Computed values

diamond cubic Si in Fd-3m, Au on Si's site next to interstitial Cr, charge -1, spin 2, about Cs symmetry, nucleus: Si with 3 Si at 2.34 to 2.36 Å, 1 Au at 2.48 Å and 1 Cr at 2.68 Å, 2.68 Å from the atom with the most spin, mean of 2 alike / PBEsol on HSE06 geometries (remark: not a gapped ground state in this method; sensitive to the k-mesh; the isotropic part lacks core polarization) / Si-29 contact hyperfine constant 17.4 MHz / axial component b of the ²⁹Si hyperfine tensor (A∥ = a + 2b) 2.43 MHz
4H-silicon carbide, aluminum–boron complex (AlSi–BC), 4H polytype, charge -1, spin 1/2, on the hexagonal site of Si and the quasi-cubic site of C, about Cs symmetry, nucleus: Si with 3 C at 1.89 to 1.90 Å and 1 B at 1.91 Å, 1.91 Å from the atom with the most spin / PBEsol on HSE06 geometries (remark: the isotropic part lacks core polarization) / Si-29 contact hyperfine constant 16.0 MHz / axial component b of the ²⁹Si hyperfine tensor (A∥ = a + 2b) 0.46 MHz
zinc-blende SiGe in F-43m, interstitial Mn, an ordered alloy, charge 0, spin 3/2, about C3v symmetry, nucleus: Si with 4 Ge at 2.38 to 2.43 Å and 1 Mn at 2.53 Å, 2.53 Å from the atom with the most spin / HSE06 (remark: the ground state is unsure; the isotropic part lacks core polarization) / Si-29 contact hyperfine constant 5.52 MHz / axial component b of the ²⁹Si hyperfine tensor (A∥ = a + 2b) 1.05 MHz
low quartz (silica), lead dopant on a silicon site (PbSi), charge -1, spin 1/2, about C1 symmetry, nucleus: Si with 4 O at 1.57 to 1.63 Å, 3.39 Å from the atom with the most spin / PBEsol on HSE06 geometries (remark: the isotropic part lacks core polarization) / Si-29 contact hyperfine constant -16.0 MHz / axial component b of the ²⁹Si hyperfine tensor (A∥ = a + 2b) -1.36 MHz
sinoite (disilicon dinitride oxide), fluorine–phosphorus complex (FO–PSi), charge -1, spin 1/2, about C1 symmetry, nucleus: Si with 1 O at 1.63 Å and 3 N at 1.71 to 1.75 Å, 3.09 Å from the atom with the most spin / HSE06 (remark: this charge is never the stable one; the isotropic part lacks core polarization) / Si-29 contact hyperfine constant -86.4 MHz / axial component b of the ²⁹Si hyperfine tensor (A∥ = a + 2b) -3.79 MHz
zircon-type hafnium silicate, cobalt dopant on a hafnium site (CoHf), charge -3, spin 1, about C2v symmetry, nucleus: Si with 4 O at 1.60 to 1.64 Å, 3.48 Å from the atom with the most spin, mean of 2 alike / PBEsol on HSE06 geometries (remark: the isotropic part lacks core polarization) / Si-29 contact hyperfine constant -2.25 MHz / axial component b of the ²⁹Si hyperfine tensor (A∥ = a + 2b) -0.44 MHz
beta-silicon nitride, boron–titanium complex (BSi–TiSi), charge 0, spin 1/2, about Cs symmetry, nucleus: Si with 4 N at 1.73 to 1.76 Å, 3.21 Å from the atom with the most spin, mean of 2 alike / DD-PBE0 on HSE06 geometries (remark: the isotropic part lacks core polarization) / Si-29 contact hyperfine constant 4.82 MHz / axial component b of the ²⁹Si hyperfine tensor (A∥ = a + 2b) -0.56 MHz